Relaxed structures from a DFT study of interstitial B at the 1/2⟨110⟩ 60° dislocation in Au (Fm-3m)

They can include metastable forms and reference structures, such as a clean host or a free molecule. Learned potentials proposed many of the starting structures, and made any amorphous part.

The defect in the dipole's cell (Au630B), relaxed in PBEsol with the first 420 atoms held:
631
Lattice="43.9403 0 -0.7218 1.2405 28.2963 0.7132 0 0 8.6613" pbc="T T T"
Au 25.762 1.048 -0.359
Au 20.598 1.246 -0.286
Au 27.482 3.318 -0.309
Au 22.343 3.484 -0.265
Au 42.462 10.467 -0.264
Au 44.093 12.923 -0.321
Au 29.203 5.614 -0.243
Au 34.266 5.583 -0.192
Au 24.117 5.735 -0.234
Au 30.933 7.942 -0.177
Au 25.957 8.037 -0.189
Au 40.888 8.031 -0.162
Au 39.33 5.637 -0.109
Au 35.922 7.942 -0.146
Au 27.719 10.375 -0.126
Au 42.842 3.41 -0.025
Au 24.541 12.894 -0.036
Au 21.354 15.452 0.074
Au 23.052 17.79 0.144
Au 19.93 20.302 0.224
Au 3.418 10.666 0.269
Au 21.758 22.606 0.272
Au 23.527 24.86 0.304
Au 25.272 27.098 0.326
Au 1.867 8.208 0.388
Au 20.11 27.293 0.397
Au 0.494 5.775 0.713
Au 2.457 1.239 0.805
Au 4.097 3.591 0.917
Au 23.183 1.144 1.118
Au 7.662 1.351 1.085
Au 18.012 1.334 1.193
Au 12.848 1.4 1.218
Au 24.919 3.391 1.15
Au 19.751 3.582 1.217
Au 31.735 5.588 1.218
Au 26.666 5.664 1.198
Au 21.545 5.822 1.233
Au 5.761 5.899 1.224
Au 43.357 8.107 1.224
Au 40.011 10.398 1.245
Au 9.334 3.659 1.262
Au 14.542 3.7 1.284
Au 36.798 5.597 1.295
Au 16.305 5.97 1.303
Au 33.429 7.931 1.283
Au 28.44 7.978 1.257
Au 38.409 7.977 1.301
Au 23.492 8.119 1.263
Au 18.646 8.322 1.307
Au 30.175 10.324 1.317
Au 25.274 10.454 1.323
Au 43.805 1.14 1.448
Au 40.27 3.332 1.357
Au 41.872 5.698 1.374
Au 11.007 5.981 1.366
Au 9.122 8.33 1.445
Au 13.89 8.419 1.369
Au 20.42 10.669 1.357
Au 15.572 10.831 1.417
Au 26.977 12.796 1.392
Au 22.11 13.006 1.426
Au 10.721 10.801 1.496
Au 12.356 13.234 1.533
Au 17.24 13.196 1.471
Au 23.786 15.341 1.499
Au 18.917 15.545 1.533
Au 4.005 22.616 1.545
Au 2.067 27.171 1.468
Au 5.866 10.718 1.619
Au 7.485 13.149 1.627
Au 9.132 15.587 1.625
Au 14.023 15.634 1.564
Au 20.619 17.889 1.6
Au 10.79 18.008 1.618
Au 15.715 18.008 1.606
Au 7.477 20.34 1.625
Au 12.456 20.394 1.639
Au 9.081 22.722 1.625
Au 5.604 24.982 1.56
Au 7.237 27.334 1.633
Au 4.296 8.295 1.67
Au 4.246 15.476 1.737
Au 5.88 17.917 1.686
Au 22.399 20.224 1.661
Au 17.445 20.357 1.665
Au 24.326 22.521 1.693
Au 14.144 22.739 1.703
Au 19.211 22.674 1.725
Au 10.732 25.063 1.705
Au 0.971 10.565 1.813
Au 2.598 13.026 1.765
Au 20.953 24.951 1.775
Au 15.841 25.058 1.786
Au 22.688 27.201 1.808
Au 12.407 27.382 1.825
Au 17.54 27.356 1.858
Au 1.488 3.501 2.22
Au 3.093 5.848 2.314
Au 5.052 1.319 2.366
Au 25.762 1.048 2.528
Au 20.598 1.246 2.601
Au 10.262 1.38 2.627
Au 27.482 3.318 2.578
Au 22.343 3.484 2.622
Au 6.723 3.623 2.591
Au 29.203 5.614 2.644
Au 42.462 10.467 2.623
Au 44.093 12.923 2.566
Au 15.429 1.388 2.66
Au 11.938 3.695 2.737
Au 17.148 3.66 2.698
Au 34.266 5.583 2.695
Au 24.117 5.735 2.653
Au 18.942 5.908 2.709
Au 30.933 7.942 2.711
Au 35.922 7.942 2.741
Au 25.957 8.037 2.698
Au 40.888 8.031 2.725
Au 21.054 8.219 2.725
Au 39.33 5.637 2.779
Au 8.383 5.939 2.796
Au 13.651 5.997 2.784
Au 11.514 8.386 2.846
Au 16.263 8.397 2.781
Au 27.719 10.375 2.761
Au 22.843 10.556 2.78
Au 17.998 10.77 2.828
Au 42.842 3.41 2.863
Au 13.146 10.839 2.897
Au 24.541 12.894 2.851
Au 19.678 13.114 2.891
Au 14.798 13.238 2.943
Au 3.031 24.902 2.941
Au 6.713 8.3 2.967
Au 8.297 10.752 2.992
Au 9.92 13.196 3.019
Au 21.354 15.452 2.961
Au 11.576 15.624 3.033
Au 16.472 15.608 2.99
Au 23.052 17.79 3.031
Au 18.173 17.963 3.049
Au 6.548 22.679 3.028
Au 4.653 27.264 2.984
Au 5.044 13.1 3.134
Au 6.69 15.538 3.118
Au 8.333 17.971 3.086
Au 13.252 18.023 3.052
Au 4.998 20.283 3.091
Au 19.93 20.302 3.111
Au 9.963 20.378 3.069
Au 14.952 20.387 3.098
Au 11.613 22.74 3.112
Au 8.168 25.039 3.072
Au 3.418 10.666 3.156
Au 3.428 17.845 3.199
Au 21.758 22.606 3.159
Au 16.676 22.719 3.165
Au 23.527 24.86 3.191
Au 18.393 25.019 3.232
Au 13.289 25.069 3.204
Au 25.272 27.098 3.213
Au 9.827 27.364 3.191
Au 1.867 8.208 3.275
Au 20.11 27.293 3.284
Au 14.975 27.384 3.3
Au 0.494 5.775 3.6
Au 2.457 1.239 3.692
Au 4.097 3.591 3.804
Au 23.183 1.144 4.005
Au 7.662 1.351 3.972
Au 24.919 3.391 4.037
Au 18.012 1.334 4.08
Au 12.848 1.4 4.105
Au 19.751 3.582 4.104
Au 9.334 3.659 4.149
Au 31.735 5.588 4.105
Au 26.666 5.664 4.085
Au 21.545 5.822 4.12
Au 5.761 5.899 4.111
Au 28.44 7.978 4.144
Au 43.357 8.107 4.111
Au 40.011 10.398 4.132
Au 40.27 3.332 4.244
Au 14.542 3.7 4.171
Au 36.798 5.597 4.182
Au 16.305 5.97 4.191
Au 33.429 7.931 4.17
Au 38.409 7.977 4.188
Au 23.492 8.119 4.15
Au 18.646 8.322 4.194
Au 30.175 10.324 4.204
Au 25.274 10.454 4.21
Au 20.42 10.669 4.245
Au 43.805 1.14 4.335
Au 41.872 5.698 4.261
Au 11.007 5.981 4.253
Au 9.122 8.33 4.332
Au 13.89 8.419 4.257
Au 15.572 10.831 4.304
Au 26.977 12.796 4.279
Au 22.11 13.006 4.313
Au 10.721 10.801 4.383
Au 12.356 13.234 4.42
Au 17.24 13.196 4.358
Au 23.786 15.341 4.386
Au 18.917 15.545 4.42
Au 4.005 22.616 4.433
Au 5.604 24.982 4.447
Au 2.067 27.171 4.355
Au 5.866 10.718 4.506
Au 7.485 13.149 4.514
Au 9.132 15.587 4.512
Au 14.023 15.634 4.451
Au 20.619 17.889 4.487
Au 10.79 18.008 4.505
Au 15.715 18.008 4.493
Au 22.399 20.224 4.548
Au 7.477 20.34 4.512
Au 12.456 20.394 4.526
Au 9.081 22.722 4.512
Au 7.237 27.334 4.52
Au 4.296 8.295 4.557
Au 4.246 15.476 4.624
Au 5.88 17.917 4.573
Au 17.445 20.357 4.552
Au 24.326 22.521 4.58
Au 14.144 22.739 4.59
Au 19.211 22.674 4.612
Au 10.732 25.063 4.592
Au 0.971 10.565 4.7
Au 2.598 13.026 4.652
Au 20.953 24.951 4.662
Au 15.841 25.058 4.673
Au 22.688 27.201 4.695
Au 12.407 27.382 4.712
Au 17.54 27.356 4.746
Au 1.488 3.501 5.107
Au 3.093 5.848 5.201
Au 5.052 1.319 5.253
Au 25.762 1.048 5.415
Au 20.598 1.246 5.488
Au 10.262 1.38 5.514
Au 15.429 1.388 5.547
Au 27.482 3.318 5.465
Au 22.343 3.484 5.51
Au 6.723 3.623 5.478
Au 29.203 5.614 5.531
Au 24.117 5.735 5.54
Au 42.462 10.467 5.51
Au 44.093 12.923 5.453
Au 11.938 3.695 5.624
Au 17.148 3.66 5.586
Au 34.266 5.583 5.582
Au 18.942 5.908 5.596
Au 30.933 7.942 5.598
Au 35.922 7.942 5.628
Au 25.957 8.037 5.586
Au 40.888 8.031 5.612
Au 21.054 8.219 5.612
Au 27.719 10.375 5.648
Au 39.33 5.637 5.666
Au 8.383 5.94 5.683
Au 13.651 5.997 5.671
Au 11.514 8.386 5.733
Au 16.263 8.397 5.668
Au 22.843 10.556 5.667
Au 17.998 10.77 5.715
Au 24.541 12.894 5.738
Au 42.842 3.41 5.75
Au 13.145 10.839 5.784
Au 19.678 13.114 5.778
Au 14.798 13.238 5.83
Au 21.354 15.452 5.848
Au 3.031 24.902 5.828
Au 6.713 8.3 5.855
Au 8.297 10.752 5.879
Au 9.92 13.196 5.906
Au 11.576 15.624 5.92
Au 16.472 15.608 5.877
Au 23.052 17.79 5.918
Au 13.252 18.023 5.939
Au 18.173 17.963 5.936
Au 6.548 22.679 5.916
Au 4.653 27.264 5.871
Au 3.418 10.666 6.043
Au 5.044 13.1 6.021
Au 6.69 15.538 6.005
Au 8.333 17.971 5.973
Au 4.998 20.283 5.978
Au 19.93 20.302 5.998
Au 9.963 20.378 5.956
Au 14.952 20.387 5.985
Au 21.758 22.606 6.046
Au 11.613 22.74 5.999
Au 8.168 25.039 5.959
Au 3.428 17.845 6.086
Au 16.676 22.719 6.052
Au 23.527 24.86 6.078
Au 18.393 25.019 6.119
Au 13.289 25.069 6.091
Au 25.272 27.098 6.1
Au 9.827 27.364 6.078
Au 1.867 8.208 6.162
Au 20.11 27.293 6.171
Au 14.975 27.384 6.187
Au 0.494 5.775 6.487
Au 2.457 1.239 6.579
Au 4.097 3.591 6.692
Au 23.183 1.144 6.893
Au 7.662 1.351 6.859
Au 24.919 3.391 6.925
Au 18.012 1.334 6.968
Au 12.848 1.4 6.992
Au 19.751 3.582 6.991
Au 9.334 3.659 7.037
Au 31.735 5.588 6.992
Au 26.666 5.664 6.973
Au 21.545 5.822 7.007
Au 5.761 5.899 6.998
Au 28.44 7.978 7.031
Au 23.492 8.119 7.038
Au 43.357 8.107 6.999
Au 40.011 10.398 7.019
Au 40.27 3.332 7.131
Au 14.542 3.7 7.058
Au 36.798 5.597 7.069
Au 41.872 5.698 7.149
Au 11.007 5.981 7.14
Au 16.305 5.97 7.078
Au 33.429 7.931 7.057
Au 38.409 7.977 7.075
Au 18.646 8.322 7.081
Au 13.89 8.419 7.144
Au 30.175 10.324 7.091
Au 25.274 10.454 7.098
Au 20.42 10.669 7.131
Au 43.805 1.14 7.223
Au 9.122 8.33 7.219
Au 15.572 10.831 7.191
Au 26.977 12.796 7.167
Au 22.11 13.006 7.2
Au 17.24 13.196 7.245
Au 2.067 27.171 7.242
Au 10.721 10.801 7.27
Au 12.356 13.234 7.307
Au 23.786 15.341 7.274
Au 18.917 15.545 7.307
Au 14.023 15.634 7.338
Au 4.005 22.616 7.32
Au 5.604 24.982 7.334
Au 4.296 8.295 7.444
Au 5.866 10.718 7.393
Au 7.485 13.149 7.402
Au 9.132 15.587 7.399
Au 20.619 17.889 7.374
Au 10.79 18.008 7.392
Au 15.715 18.008 7.38
Au 22.399 20.224 7.435
Au 7.477 20.34 7.399
Au 12.456 20.394 7.413
Au 17.445 20.357 7.439
Au 9.081 22.722 7.399
Au 7.237 27.334 7.407
Au 2.598 13.026 7.539
Au 4.246 15.476 7.511
Au 5.88 17.917 7.461
Au 24.326 22.521 7.468
Au 14.144 22.739 7.477
Au 19.211 22.674 7.499
Au 20.953 24.951 7.549
Au 10.732 25.063 7.479
Au 0.971 10.565 7.586
Au 15.841 25.058 7.56
Au 22.688 27.201 7.582
Au 12.407 27.382 7.599
Au 17.54 27.356 7.633
Au 1.488 3.502 7.994
Au 5.052 1.319 8.14
Au 3.093 5.848 8.088
Au 10.262 1.38 8.401
Au 15.429 1.388 8.434
Au 6.723 3.623 8.365
Au 11.938 3.695 8.511
Au 17.148 3.66 8.472
Au 18.942 5.908 8.483
Au 21.054 8.219 8.499
Au 8.383 5.939 8.569
Au 13.651 5.997 8.558
Au 11.514 8.386 8.62
Au 16.263 8.397 8.555
Au 22.843 10.556 8.554
Au 17.998 10.77 8.602
Au 6.713 8.3 8.741
Au 13.146 10.839 8.671
Au 19.678 13.114 8.665
Au 14.798 13.238 8.717
Au 3.031 24.902 8.715
Au 8.297 10.752 8.766
Au 9.92 13.196 8.793
Au 11.576 15.624 8.807
Au 16.472 15.608 8.764
Au 13.252 18.023 8.826
Au 18.173 17.963 8.823
Au 9.963 20.378 8.843
Au 6.548 22.679 8.802
Au 8.168 25.039 8.846
Au 4.653 27.264 8.757
Au 5.044 13.1 8.908
Au 6.69 15.538 8.892
Au 8.333 17.971 8.86
Au 4.998 20.283 8.865
Au 14.952 20.387 8.872
Au 11.613 22.74 8.886
Au 16.676 22.719 8.939
Au 3.428 17.845 8.973
Au 18.393 25.019 9.006
Au 13.289 25.069 8.977
Au 9.827 27.364 8.965
Au 14.975 27.384 9.074
Au 30.903 0.961 -0.366
Au 32.598 3.254 -0.258
Au 36.053 0.939 -0.215
Au 37.558 10.339 -0.156
Au 39.203 12.77 -0.185
Au 40.852 15.203 -0.205
Au 42.477 17.643 -0.231
Au 41.215 1.054 -0.055
Au 37.707 3.279 -0.139
Au 32.636 10.301 -0.126
Au 29.42 12.726 -0.065
Au 34.314 12.689 -0.104
Au 35.975 15.1 -0.086
Au 37.602 17.544 -0.058
Au 31.092 15.092 -0.016
Au 26.216 15.228 0.034
Au 32.741 17.482 0.031
Au 39.19 19.991 -0.038
Au 27.891 17.569 0.098
Au 34.355 19.917 0.097
Au 29.607 19.942 0.155
Au 24.829 20.124 0.201
Au 32.158 22.347 0.159
Au 26.913 22.436 0.221
Au 37.55 22.382 0.232
Au 33.906 24.646 0.206
Au 28.706 24.692 0.233
Au 30.437 26.967 0.268
Au 35.617 26.923 0.351
Au 39.182 24.685 0.457
Au 40.821 27.005 0.603
Au 42.805 22.467 0.656
Au 44.394 24.816 0.716
Au 33.481 0.933 1.143
Au 28.334 0.989 1.069
Au 30.04 3.278 1.146
Au 35.151 3.253 1.242
Au 41.649 12.834 1.196
Au 43.297 15.283 1.167
Au 41.603 20.011 1.244
Au 38.629 0.981 1.317
Au 35.099 10.309 1.309
Au 36.761 12.719 1.304
Au 38.411 15.154 1.305
Au 40.038 17.575 1.306
Au 31.867 12.693 1.362
Au 33.534 15.085 1.394
Au 35.172 17.507 1.432
Au 28.652 15.14 1.453
Au 30.315 17.502 1.51
Au 36.76 19.986 1.49
Au 25.472 17.673 1.567
Au 31.981 19.915 1.564
Au 27.227 20.019 1.622
Au 34.846 22.346 1.558
Au 29.526 22.374 1.629
Au 31.294 24.659 1.648
Au 2.531 20.201 1.705
Au 36.533 24.642 1.731
Au 26.113 24.766 1.713
Au 27.855 27.015 1.736
Au 33.015 26.954 1.716
Au 0.981 17.743 1.839
Au 40.187 22.412 1.868
Au 38.214 26.942 1.923
Au 41.796 24.736 2.059
Au 43.415 27.083 2.13
Au 30.904 0.957 2.526
Au 44.03 20.095 2.536
Au 32.598 3.254 2.628
Au 36.05 0.937 2.672
Au 37.706 3.278 2.747
Au 37.558 10.34 2.73
Au 39.204 12.769 2.7
Au 40.852 15.203 2.686
Au 42.478 17.64 2.659
Au 41.213 1.054 2.83
Au 32.636 10.302 2.76
Au 29.42 12.726 2.821
Au 34.314 12.692 2.781
Au 35.973 15.107 2.794
Au 37.597 17.551 2.824
Au 39.184 19.988 2.827
Au 31.093 15.092 2.87
Au 26.216 15.228 2.921
Au 32.74 17.482 2.917
Au 1.457 22.533 2.937
Au 27.89 17.569 2.983
Au 29.606 19.942 3.033
Au 34.355 19.914 2.964
Au 32.136 22.346 3.032
Au 24.829 20.124 3.089
Au 26.911 22.435 3.107
Au 37.536 22.378 3.086
Au 28.704 24.692 3.122
Au 33.885 24.656 3.064
Au 35.613 26.917 3.245
Au 30.435 26.966 3.159
Au 1.801 15.387 3.254
Au 39.177 24.673 3.347
Au 42.841 22.462 3.535
Au 40.816 27.001 3.489
Au 44.405 24.819 3.597
Au 33.48 0.933 4.029
Au 28.334 0.989 3.957
Au 30.04 3.278 4.033
Au 35.151 3.252 4.129
Au 41.649 12.832 4.083
Au 43.297 15.283 4.055
Au 41.602 20.007 4.122
Au 38.626 0.982 4.202
Au 35.098 10.307 4.195
Au 31.866 12.69 4.249
Au 36.76 12.716 4.189
Au 38.41 15.147 4.187
Au 40.029 17.578 4.193
Au 28.651 15.138 4.34
Au 33.531 15.075 4.28
Au 35.169 17.477 4.314
Au 36.779 19.95 4.335
Au 30.308 17.498 4.394
Au 31.964 19.905 4.443
Au 34.73 22.379 4.39
Au 25.473 17.674 4.455
Au 27.232 20.02 4.508
Au 29.508 22.369 4.514
Au 31.299 24.652 4.533
Au 2.533 20.201 4.595
Au 36.535 24.618 4.619
Au 26.113 24.766 4.601
Au 33.02 26.942 4.609
Au 27.855 27.014 4.623
Au 0.981 17.743 4.728
Au 40.265 22.421 4.742
Au 38.209 26.938 4.808
Au 41.839 24.755 4.939
Au 43.431 27.094 5.015
Au 30.904 0.955 5.413
Au 44.023 20.1 5.424
Au 32.597 3.254 5.515
Au 42.474 17.643 5.547
Au 36.052 0.94 5.558
Au 37.707 3.279 5.634
Au 32.636 10.3 5.647
Au 37.557 10.34 5.617
Au 39.203 12.767 5.588
Au 40.851 15.203 5.571
Au 41.224 1.065 5.718
Au 29.419 12.725 5.709
Au 34.313 12.685 5.669
Au 35.972 15.088 5.683
Au 37.594 17.523 5.708
Au 39.19 19.973 5.711
Au 31.09 15.088 5.758
Au 26.216 15.229 5.808
Au 32.73 17.467 5.806
B 35.911 21.326 5.848
Au 1.455 22.534 5.83
Au 27.892 17.57 5.871
Au 34.311 19.835 5.862
Au 29.608 19.942 5.926
Au 32.095 22.342 5.929
Au 24.831 20.124 5.976
Au 26.909 22.436 5.996
Au 37.725 22.434 6.009
Au 33.896 24.644 5.97
Au 28.707 24.69 6.009
Au 30.438 26.961 6.045
Au 1.801 15.387 6.141
Au 35.619 26.917 6.129
Au 39.259 24.725 6.231
Au 42.82 22.466 6.433
Au 40.849 27.032 6.376
Au 44.401 24.818 6.49
Au 28.333 0.99 6.842
Au 33.48 0.935 6.915
Au 30.039 3.281 6.918
Au 43.297 15.284 6.941
Au 35.152 3.253 7.016
Au 41.649 12.832 6.97
Au 41.592 20.017 7.015
Au 38.63 0.985 7.092
Au 35.098 10.306 7.083
Au 31.866 12.689 7.136
Au 36.76 12.713 7.08
Au 38.41 15.145 7.078
Au 40.028 17.58 7.082
Au 28.651 15.139 7.227
Au 33.531 15.073 7.17
Au 35.173 17.468 7.212
Au 30.31 17.499 7.286
Au 25.473 17.673 7.341
Au 31.966 19.908 7.349
Au 36.785 19.938 7.304
Au 27.232 20.02 7.397
Au 29.517 22.371 7.41
Au 34.751 22.37 7.381
Au 31.305 24.652 7.427
Au 2.531 20.203 7.481
Au 36.551 24.628 7.502
Au 26.113 24.766 7.487
Au 33.024 26.941 7.495
Au 27.855 27.014 7.509
Au 0.981 17.746 7.614
Au 40.211 22.422 7.655
Au 38.218 26.945 7.693
Au 41.817 24.75 7.836
Au 43.426 27.089 7.906
Au 44.02 20.103 8.31
Au 1.449 22.536 8.717
Au 1.801 15.387 9.027
